Task: estimate the r2SCAN-D4//ωB97X-D3(BJ) result for an intermediate of the gas-phase ligand exchange Ta((CH3)3CN)(N(CH3)2)3 + SiH2Cl2 → TaH((CH3)3CN)(N(CH3)2)2 + SiHCl2N(CH3)2 (singlet, with both the old and the new bonds, off the path) (remark: not checked against measurements).
Answer: H − H(separated reactants) at 298 K -28.2 kJ/mol

Task: estimate the PBE0-D3(BJ)//ωB97X-D3(BJ) result for the product complex of the gas-phase protolysis Rh(CH2CHCHCH2)Cp + HBr → Rh(CH2CHCHCH2)Br + CpH (singlet) (remark: not checked against measurements).
Answer: H − H(separated reactants) at 298 K -36.0 kJ/mol

Q: What does PBE0-D3(BJ)//ωB97X-D3(BJ) give for the product complex of the gas-phase protolysis MoCp2Cl2 + HI → MoCp2ClI + HCl (singlet) (remark: not checked against measurements)?
A: The H − H(separated reactants) at 298 K is -66.3 kJ/mol.

Task: estimate the PW6B95-D3(BJ)//ωB97X-D3(BJ) result for the product complex of the gas-phase ligand exchange RuF5 + TiCl4 → RuClF4 + TiCl3F (quartet) (remark: not checked against measurements).
Answer: H − H(separated reactants) at 298 K -186.1 kJ/mol

Task: estimate the r2SCAN-D4//ωB97X-D3(BJ) result for the product complex of the gas-phase protolysis Ir(acac)(CO)2 + HBr → IrBr(CO)2 + Hacac (singlet; Hacac: acetylacetone (enol), acac: acetylacetonate) (remark: not checked against measurements).
Answer: H − H(separated reactants) at 298 K -56.2 kJ/mol

Task: estimate the r2SCAN-D4//ωB97X-D3(BJ) result for the gas-phase GeH2Cl2···AlH3 adduct formed prior to ligand exchange to GeH3Cl and AlH2Cl (singlet) (remark: not checked against measurements).
Answer: H − H(separated reactants) at 298 K -46.1 kJ/mol

Q: What does r2SCAN-D4//ωB97X-D3(BJ) give for the reactant complex of the gas-phase ligand exchange SnCl2 + Si(CH3)3(N(CH3)2) → Sn(N(CH3)2)Cl + SiCl(CH3)3 (singlet) (remark: not checked against measurements)?
A: The H − H(separated reactants) at 298 K is -96.2 kJ/mol.

Q: What does PBE0-D3(BJ)//ωB97X-D3(BJ) give for the precursor complex for gas-phase protolysis, AlH(CH3)2 + (CH3)3CNH2 → AlH((CH3)3CNH)(CH3) + CH4 (singlet) (remark: not checked against measurements)?
A: The H − H(separated reactants) at 298 K is -119.0 kJ/mol.

Q: What does PW6B95-D3(BJ)//ωB97X-D3(BJ) give for the product complex of the gas-phase protolysis Rh(EtCp)(chd) + CH3OH → Rh(CH3O)(chd) + EtCpH (singlet; EtCpH: 1-ethylcyclopentadiene, chd: 1,3-cyclohexadiene) (remark: not checked against measurements)?
A: The H − H(separated reactants) at 298 K is 98.8 kJ/mol.

Task: estimate the ωB97M-V//ωB97X-D3(BJ) result for the product complex of the gas-phase ligand exchange Co(acac)2 + AlH(CH3)2 → CoH(acac) + Al(acac)(CH3)2 (quartet; acac: acetylacetonate) (remark: not checked against measurements).
Answer: H − H(separated reactants) at 298 K -140.5 kJ/mol

Task: estimate the PW6B95-D3(BJ)//ωB97X-D3(BJ) result for the reactant complex of the gas-phase abstraction RhH(CO)4 + O → Rh(CO)4 + OH (triplet) (remark: not checked against measurements).
Answer: H − H(separated reactants) at 298 K -47.4 kJ/mol

Task: estimate the ωB97M-V//ωB97X-D3(BJ) result for the reactant complex of the gas-phase protolysis TiCpCl3 + N2H4 → Ti(NH2NH)CpCl2 + HCl (singlet) (remark: not checked against measurements).
Answer: H − H(separated reactants) at 298 K -48.1 kJ/mol

Q: What does ωB97M-V//ωB97X-D3(BJ) give for the product complex for the gas-phase silylation reaction MoCl4 + Si2Cl6 → Mo(SiCl3)Cl3 + SiCl4 (triplet) (remark: not checked against measurements)?
A: The H − H(separated reactants) at 298 K is -39.3 kJ/mol.

Task: estimate the PW6B95-D3(BJ)//ωB97X-D3(BJ) result for the reactant complex (RC) for the insertion reaction CuI + SiCl2 → Cu(SiCl2I) in the gas phase (singlet) (remark: not checked against measurements).
Answer: H − H(separated reactants) at 298 K -131.1 kJ/mol

Task: estimate the r2SCAN-D4//ωB97X-D3(BJ) result for the product complex of the gas-phase ligand exchange Pt(MeCp)(CH3)3 + TiCl4 → Pt(MeCp)(CH3)2Cl + Ti(CH3)Cl3 (singlet) (remark: not checked against measurements).
Answer: H − H(separated reactants) at 298 K 48.5 kJ/mol

Q: What does PW6B95-D3(BJ)//ωB97X-D3(BJ) give for the reactant complex of the gas-phase abstraction MoCp2Cl2 + SiH3 → MoCp2Cl + SiH3Cl (doublet) (remark: not checked against measurements)?
A: The H − H(separated reactants) at 298 K is -16.4 kJ/mol.

Q: What does r2SCAN-D4//ωB97X-D3(BJ) give for the product complex for the gas-phase abstraction reaction MoI4 + SiCl3 → MoI3 + SiCl3I (quartet) (remark: not checked against measurements)?
A: The H − H(separated reactants) at 298 K is -67.3 kJ/mol.

Q: What does r2SCAN-D4//ωB97X-D3(BJ) give for the product complex of the gas-phase protolysis Rh(hfac)(CO)2 + HCl → RhCl(CO)2 + Hhfac (singlet; Hhfac: hexafluoroacetylacetone (enol), hfac: hexafluoroacetylacetonate) (remark: not checked against measurements)?
A: The H − H(separated reactants) at 298 K is -11.1 kJ/mol.

Task: estimate the PBE0-D3(BJ)//ωB97X-D3(BJ) result for the product complex for the gas-phase abstraction reaction Zn(C2H5)2 + NH2 → Zn(C2H4)(C2H5) + NH3 (doublet) (remark: not checked against measurements).
Answer: H − H(separated reactants) at 298 K -102.2 kJ/mol

Task: estimate the ωB97M-V//ωB97X-D3(BJ) result for the pre-reaction complex of the gas-phase protolysis Ta(OH)2Cl3 + H2O → Ta(OH)3Cl2 + HCl (singlet) (remark: not checked against measurements).
Answer: H − H(separated reactants) at 298 K -77.1 kJ/mol

Task: estimate the PW6B95-D3(BJ)//ωB97X-D3(BJ) result for the product complex of the gas-phase protolysis Nb(CH3O)5 + HCOOH → Nb(CH3O)4(HCOO) + CH3OH (singlet) (remark: not checked against measurements).
Answer: H − H(separated reactants) at 298 K -103.3 kJ/mol

Q: What does r2SCAN-D4//ωB97X-D3(BJ) give for the reactant complex of the gas-phase oxidative addition Ru(CH3)Cp(CO) + Cl2 → Ru(CH3)CpCl2(CO) (singlet) (remark: not checked against measurements)?
A: The H − H(separated reactants) at 298 K is -118.8 kJ/mol.

Q: What does PW6B95-D3(BJ)//ωB97X-D3(BJ) give for the product complex of the gas-phase ligand exchange Co(tmeda)Cl2 + SiH2I2 → Co(tmeda)ClI + SiH2ClI (quartet; tmeda: tetramethylethylenediamine) (remark: not checked against measurements)?
A: The H − H(separated reactants) at 298 K is -55.2 kJ/mol.

Task: estimate the ωB97M-V//ωB97X-D3(BJ) result for the gas-phase GeCl2(CH3)2···Al(CH3)3 adduct formed prior to ligand exchange to GeCl(CH3)3 and Al(CH3)2Cl (singlet) (remark: not checked against measurements).
Answer: H − H(separated reactants) at 298 K -37.2 kJ/mol

Task: estimate the PW6B95-D3(BJ)//ωB97X-D3(BJ) result for the product complex of the gas-phase ligand exchange Ir(Me-amd)(CO)2 + AlH3 → IrH(CO)2 + AlH2(Me-amd) (singlet; Me-amd: N,N'-dimethylacetamidinate) (remark: not checked against measurements).
Answer: H − H(separated reactants) at 298 K -208.8 kJ/mol

Task: estimate the PBE0-D3(BJ)//ωB97X-D3(BJ) result for the reactant complex of the gas-phase silylation Ni(tmeda)Cl2 + SiH2Cl2 → Ni(SiHCl2)(tmeda)Cl + HCl (triplet; tmeda: tetramethylethylenediamine) (remark: not checked against measurements).
Answer: H − H(separated reactants) at 298 K -23.3 kJ/mol

Q: What does PBE0-D3(BJ)//ωB97X-D3(BJ) give for the product complex of the gas-phase ligand exchange WF6 + GeH4 → WHF5 + GeH3F (singlet) (remark: not checked against measurements)?
A: The H − H(separated reactants) at 298 K is 84.2 kJ/mol.

Task: estimate the ωB97M-V//ωB97X-D3(BJ) result for the reactant complex of the gas-phase abstraction Ti(N(CH3)2)3Cp + CH3 → Ti(CH3NCH2)(N(CH3)2)2Cp + CH4 (doublet) (remark: not checked against measurements).
Answer: H − H(separated reactants) at 298 K -8.9 kJ/mol